* La2CrPdAs2O2 (P-4m2, No. 115): r2SCAN + SOC As orbital moment for magnetization along the c axis 0.001 μ_B, orbital moment μL of Cr for spins parallel to the a axis -0.003 μ_B, orbital moment μL of As for spins parallel to the a axis 0.004 μ_B
* La2Ir4AuSb3 (P-4m2, No. 115), 197Au Mössbauer spectrum: r2SCAN nuclear quadrupole splitting of Au 0.25 mm/s, Au-site Vzz 2.34 ×10²¹ V/m², EFG asymmetry parameter η at the Au site 0.00
* monoclinic tungsten trioxide (P21/c, No. 14), W interstitial (W_i): r2SCAN with HSE06 band edges (remark: further charges may be stable) (6+/5+) transition level above the valence band 2.75 eV, (6+/5+) transition level below the conduction band 0.15 eV, (5+/4+) transition level above the valence band 2.79 eV, (5+/4+) transition level below the conduction band 0.11 eV, (4+/3+) transition level above the valence band 2.83 eV, (4+/3+) transition level below the conduction band 0.07 eV
* CrV5(PO4)6 (P1): r2SCAN+U shifted to the HSE06 gap n(589 nm) 1.57